Simulation summary

According to SOGGA, Sr2GeS3 (C2/c) (remark: doubtful: it includes the strain energy of another functional's geometry) has a formation energy of -1.45 eV per atom.
According to DFT-HSE06, BaSn2Te3 (P-3m1) (P-3m1 order with 17% unlike pairs) has a formation energy of -0.82 eV per atom.
According to DFT-HSE06, Ag2CdGeS3Se (Cm) has a formation energy of -0.43 eV per atom.
According to DFT-PBEsol, MnPd9Au2 (P4/mmm) has a formation energy of -0.10 eV per atom.
At the rev-vdW-DF2 level, NbMo3SSe7 (Pm) shows a formation energy of -0.77 eV per atom.
According to DFT-PBEsol, SiSb3 (R-3m) has a formation energy of 0.18 eV per atom.
At the AM05 level, MgCdS2 (P3m1) shows a formation energy of -0.95 eV per atom.
According to AM05, Mn3Fe2Pt (P3m1) (remark: not the ground state; doubtful: it includes the strain energy of another functional's geometry) has a formation energy of 0.42 eV per atom.
According to r2SCAN+rVV10, Ti2CrMo (P4/mmm) (remark: doubtful: it includes the strain energy of another functional's geometry) has a formation energy of 0.01 eV per atom.
According to DFT-HSE06, Sc4ZnAuAg6 (I4mm) has a formation energy of -0.39 eV per atom.
At the BEEF-vdW level, Hf5MoC4N2 (C2/m) shows a formation energy of -1.11 eV per atom.
According to LAK, Y2ZrP3 (P-3m1) (remark: doubtful: it includes the strain energy of another functional's geometry) has a formation energy of -1.67 eV per atom.
Experimentally, SrZrO3 (Pnma) has a formation enthalpy of -1767.3 kJ/mol, or -3.6634 eV/atom (298 K). At the DFT-r2SCAN level, tetragonal perovskite SrZrO3 shows a formation energy of -3.64 eV per atom.
At the r2SCAN-L level, Ru2RhNi2Al5 (R-3m) (remark: doubtful: it includes the strain energy of another functional's geometry) shows a formation energy of -0.77 eV per atom.
According to r2SCAN+rVV10, VSn2S2Se4 (C2/m) has a formation energy of -0.56 eV per atom.
At the r2SCAN+D3(BJ) level, C26H8Br2F14N2O4 (P-1) shows a formation energy of -0.74 eV per atom.
At the DFT-HSE06 level, Ga2Al3As5 (Cm) shows a formation energy of -0.57 eV per atom.
According to PBEsol+D3, Cu2GaAsSe4 (I-4) has a formation energy of -0.14 eV per atom.
At the DFT-PBEsol level, MnFe5Al4 (P4/mmm) (remark: doubtful) shows a formation energy of -0.29 eV per atom.
At the DFT-r2SCAN level, Au2CuPbTe4 (I-42m) (remark: doubtful: it includes the strain energy of another functional's geometry) shows a formation energy of -0.10 eV per atom.
According to SevenNet-l3i5 (machine-learned potential), BaCa2Hg4 (Immm) has a formation energy of -0.51 eV per atom.
According to optB88-vdW, tetragonal LaPt2Ge2 (remark: doubtful: it includes the strain energy of another functional's geometry) has a formation energy of -0.89 eV per atom.
At the DFT (LDA) level, AgIn2Bi (R3m) (remark: doubtful: it includes the strain energy of another functional's geometry) shows a formation energy of 0.08 eV per atom.
According to DFT (LDA), Co2LiSi (Fm-3m) has a formation energy of -0.53 eV per atom.
At the DFT-PBEsol level, SrMgPd2Si2 (P-3m1) shows a formation energy of -0.70 eV per atom.
At the rev-vdW-DF2 level, V2TeSe6 (C2/m) shows a formation energy of -0.43 eV per atom.
According to DFT-r2SCAN, RuTi2O6 (P312) has a formation energy of -2.55 eV per atom.
According to DFT-HSE06, Rb2Li2ZrSe4 (C222) has a formation energy of -1.46 eV per atom.
At the DFT-r2SCAN level, BaSrCo2Rh4In8 (P2/m) shows a formation energy of -0.31 eV per atom.
According to WC, MoCo (R-3m) (remark: not the ground state) has a formation energy of 0.26 eV per atom.
According to r2SCAN+D4, C2Cl4N3Bi (Cmcm) (remark: doubtful: it includes the strain energy of another functional's geometry) has a formation energy of 0.01 eV per atom.
According to DFT-PBEsol, In3GaGe4O14 (R-3m) has a formation energy of -1.73 eV per atom.